Computed values

Crystal  Symmetry  Functional  Mean atomic volume [Å3/atom]
Ta2Ni9Au  P4/mmm  r2SCAN meta-GGA  12.1
indium niobium fluoride InNb₂F₁₁  Ibam, orthorhombic  r2SCAN meta-GGA  18.1
Hf3PdC  Cmcm  r2SCAN meta-GGA  17.0
actinium copper ruthenium oxide Ac₃Cu₂RuO₉  C2/m, monoclinic  r²SCAN+U  12.8
Ba₂Ca₃Pt₂ intermetallic  C2/m, monoclinic  r2SCAN meta-GGA  34.2
La2Pd4Zn5  Fmmm  r2SCAN meta-GGA  18.9
magnesium plutonium oxide MgPuO₄  P2₁/c, monoclinic  r²SCAN+U  12.9
Y₈SiBi₅  I4̄, tetragonal  r²SCAN+rVV10  28.4